Simulation summary

When SmRhGe (samarium rhodium germanide) (space group #62) is calculated with DFT-PBE (remark: 4f moments left out), the total magnetic moment per atom is 0.0 Bohr magnetons per atom.
We ran hybrid DFT (HSE06) on PbB26O40 (space group #5) and found that its total magnetic moment per atom is 0.0 Bohr magnetons per atom.